Calculated properties

Q: What does r²SCAN+rVV10 shifted to the HSE06 gap give for GdAuTe2 [P-421m]?
A: The refractive index at 589 nm (across c) is 4.54 and the refractive index at 589 nm (along c) is 4.18.